DFT results

An O atom (of a hydroxyl; neighbours In at 2.14 Å (which has 6 O), In at 2.45 Å (6 O); H at 0.970 Å; 0.97 Å from the defect) at interstitial H (charge -1; as a hydroxyl; nearest metals Zn at 2.5 Å, In at 2.7 Å, Ga at 2.9 Å, In at 3.0 Å and In at 3.0 Å) in amorphous InGaZnO4 (cooled at 270 K/ps) was studied in LAK ΔSCF on r2SCAN geometries (remark: a learned potential made the glass; it may ionize in a larger cell; metals trap two of the electrons, and in HSE06 such forms are almost never as stable as charge +1; without the cell's charged background, about 0.2 eV higher per unit of positive charge), where its core-level O 1s binding-energy shift (relative to its element's mean in the defect-free film) equals 0.64 eV.
Within PBEsol ΔSCF on r2SCAN+rVV10 geometries, an O atom (in C6H19HfInN3O2; bonded to Hf and In; accepting an H bond from O) of the adsorbed product of the step In-O-H* + Hf(NMe2)4 → In-O-Hf(NMe2)3* + HNMe2 (earlier: InMe3 binds at O-H and loses Me as CH4, then H2O replaces the grafted group's Me with OH, releasing CH4 (twice)) on α-cristobalite SiO2(101) surface with 4.9 single silanol groups per nm² (coverage 0.61 per nm²) (remark: not checked against measurements; the product may have lower forms) is found to have a core-level O 1s binding-energy shift (relative to O bonded to 2 H in gaseous H2O) of -3.74 eV.
Within HSE06 ΔSCF on r2SCAN geometries, an O atom (neighbours In at 2.08 Å (which has 5 O), In at 2.11 Å (5 O), In at 2.11 Å (6 O)) in a-In–Ga–Zn–O with cation ratio In:Ga:Zn = 2:1:2 (defect-free, quenched sample 2) (remark: not checked against measurements; a learned potential made the glass) is found to have a core-level O 1s binding-energy shift (relative to its element's mean in the defect-free film) of -0.61 eV.
Within PBEsol ΔSCF on r2SCAN+rVV10 geometries, an O atom (bonded to N, and to Ru of the surface) of intact adsorbed N2O on pristine Ru(0001) (coverage 0.99 per nm²) (remark: not checked against measurements; at best metastable, as a reacted form is lower) is found to have a core-level O 1s binding-energy shift (relative to O bonded to N in gaseous N2O, after adding the adsorbate-free surface's work function) of -6.26 eV.